First-principles data

We ran HSE06 on Ir_Ti in rutile TiO2 (No. 136) and found that its shortest Ir–O bond length, q = 0 is 1.96 Å, its displacement of Ir from the lattice site in charge state 0 is 0.01 Å, its shortest Ir–O bond length, q = -1 is 2.01 Å and its displacement of Ir from the lattice site in charge state -1 is 0.00 Å.

When the reaction [C2H3O2]* + HfCp2Cl2 → Cl* + [C2H3O2]Hf(C5H5)2Cl* (HfCp2Cl2 = dichlorobis(cyclopentadienyl)hafnium) at a full inhibitor layer of acetic acid (bound by AcOH + OH* → C2H3O2* + H2O; 6.7 per nm²) on a-HfO2 (6.7 OH/nm²) (at a gas pressure of 10 Pa, in a 1.19 nm² simulation cell) is calculated with transition-state theory on ωB97M-V//r2SCAN+rVV10 (remark: not checked against measurements; a higher saddle may lie on the way; an unconfirmed saddle; one patch of a glass that a learned potential made; with estimated vibrations), the kB T² d ln k/dT for the reaction from the adsorbed state at 250 °C is 1.37 eV, the log10 of the first-order rate constant for reaction of the adsorbed species, in s⁻¹, at 250 °C is -1.5 and the log10 of the forward rate per site in s⁻¹ at 250 °C, ignoring the reverse reaction is -5.9.